DFT results

## Ca1 O8 Sb2 Sn1 (C2/m)
r²SCAN results
ΔHf: -1.97 eV/atom

## ZrCo2As2 (P-3m1)
RPA@r²SCAN results
ΔHf: -0.53 eV/atom

## Ca2Ta3O8 (C2/m)
PBEsol results
ΔHf: -2.86 eV/atom

## In2 O4 Sr3 Te2 (R-3m)
r²SCAN+D3(BJ) results
remark: doubtful: it includes the strain energy of another functional's geometry
ΔHf: -1.79 eV/atom

## S6 V5 (P-31c)
PBEsol results
ΔHf: -1.07 eV/atom

## C3 Ta2 Zr1 (Immm)
PET-OMAD-S (machine-learned potential) results
ΔHf: -0.82 eV/atom

## Al3 Nb1 Ru2 (P4/mmm)
LDA results
ΔHf: -0.52 eV/atom

## Ge1 Se3 Sn2 Te1 (P1), P1 ordered phase, 42% dissimilar pairs
PET-OMat-S (machine-learned potential) results
ΔHf: -0.26 eV/atom

## C1 Co1 Fe2 La1 (P4/mmm)
r²SCAN results
ΔHf: 0.29 eV/atom

## Al1 Fe2 Rh2 Si1 Ti2 (P-4m2)
BEEF-vdW results
ΔHf: -0.73 eV/atom

## B6 Co21 Sn2 (Fm-3m)
r²SCAN results
ΔHf: -0.11 eV/atom

## Rb3VSeTe3 (R3m)
r²SCAN results
ΔHf: -1.00 eV/atom

## Al5 As1 N3 P1 (Imm2)
r²SCAN results
ΔHf: -0.98 eV/atom

## LuGaO3 (Imma)
LDA results
ΔHf: -2.96 eV/atom

## Ca2 Hf1 Nb1 Se6 (P4/mmm)
HSE06 results
remark: doubtful: it includes the strain energy of another functional's geometry
ΔHf: -1.19 eV/atom

## As2 Au1 Ba4 Cu1 (P4/mmm)
PBEsol results
ΔHf: -0.74 eV/atom

## Br4 Cd1 Ti2 (C2/m)
rSCAN results
remark: doubtful: it includes the strain energy of another functional's geometry
ΔHf: -1.11 eV/atom

## Co1 Ir2 Nb1 (P4/mmm)
LDA results
ΔHf: -0.49 eV/atom

## Fe1 In1 N1 V2 (P4/mmm)
PET-OMat-S (machine-learned potential) results
ΔHf: -0.37 eV/atom

## Pt6TeSe7 (Cm)
rev-vdW-DF2 results
remark: doubtful: it includes the strain energy of another functional's geometry
ΔHf: -0.30 eV/atom

## GeCSi6 (Cmm2)
rev-vdW-DF2 results
remark: doubtful: it includes the strain energy of another functional's geometry
ΔHf: 0.28 eV/atom

## Cu1 Hf1 Sn1 (P6_3/mmc)
r²SCAN+rVV10 results
ΔHf: -0.31 eV/atom

## GaAuTe2 (R-3m)
PET-MAD-S 1.6 (machine-learned potential) results
ΔHf: -0.10 eV/atom

## ordered InAs0.5Sb0.5 (P4/nmm), relaxed from P4/nmm
HSE06 results
remark: doubtful: it includes the strain energy of another functional's geometry
ΔHf: -0.03 eV/atom